1. 15R-ZnS (R3m), -0.8% equibiaxial strain in (0001): PET-OMAD-S (machine-learned potential) energy relative to the unstrained cell 1.240 meV/atom, mean in-plane stress, positive in tension -1.306 GPa
2. Al₅C₃N (P6₃mc), -3% equibiaxial strain in (10-10): PBEsol energy relative to the unstrained cell 24.38 meV/atom, mean in-plane stress, positive in tension -11.93 GPa
3. Fe4Al3 (I4/mmm), +1.5% uniaxial strain along [001]: MEAM (force field) energy relative to the unstrained cell 0.903 meV/atom, uniaxial stress, positive in tension 1.522 GPa
4. Ta₂Si (I4/mcm), +2.4% axial strain in the [100] direction: MACE-MPA-0 (machine-learned potential) energy relative to the unstrained cell 7.575 meV/atom, uniaxial stress, positive in tension 6.316 GPa
5. CsKWO₂F₄ (Cm), -1.5% equibiaxial strain in (001): r2SCAN energy relative to the unstrained cell 1.168 meV/atom, mean in-plane stress, positive in tension -0.702 GPa
6. Sr4Sc4In3Ga (I4mm), -1% uniaxial strain along [110]: HISS energy relative to the unstrained cell 0.747 meV/atom, uniaxial stress, positive in tension -0.739 GPa
7. InGa₄P₅ (R3m), +2% axial strain in the [0001] direction: MACE-MPA-0 (machine-learned potential) energy relative to the unstrained cell 3.309 meV/atom, uniaxial stress, positive in tension 2.402 GPa
8. Ba₃Sn₂O₇ (Cmmm), (001) in-plane biaxial strain of +2%, no out-of-plane cell relaxation: MACE-MPA-0+D3(BJ) (machine-learned potential) energy relative to the unstrained cell 6.029 meV/atom, mean in-plane stress, positive in tension 2.755 GPa